Simulation summary

Task: estimate the r2SCAN+rVV10 on rev-vdW-DF2 geometries result for an ordered monolayer of the phosphonic acid C6H7O3P (R-PO(OH)2 → RPO3H* + H*, R = phenyl, H* on a surface anion) on (-111) face of bare monoclinic HfO2 (remark: this kind of calculation missed its lab check; at one density or more, a proton has passed between the heads, so the equation gives their average form; at one density or more, protons moved, so the layer isn't quite the equation's product).
Answer: energetically most favourable coverage on a per-molecule basis, of 2.29 and 4.58 2.29 molecules/nm²

Task: estimate the BEEF-vdW on rev-vdW-DF2 geometries result for an ordered monolayer of the carboxylic acid C5H10O2 (R-COOH → RCOO* + ½ H2, R = butyl) on bare Cu(100) substrate (remark: this kind of calculation missed its lab check).
Answer: grafting density giving the lowest per-molecule energy (of 3.94, 4.51 and 5.26) 4.51 molecules/nm²

Q: What does r2SCAN+rVV10 on rev-vdW-DF2 geometries give for an ordered monolayer of the aminosilane C6H17NSi (O-H* + R-SiMe2(NMe2) → O-SiMe2R* + HNMe2, R = ethyl) on hydroxylated α-Al2O3(0001) (15.3 bridging OH/nm²) (remark: this kind of calculation missed its lab check)?
A: The grafting density giving the lowest per-molecule energy (of 2.04, 2.56 and 3.41) is 2.56 molecules/nm².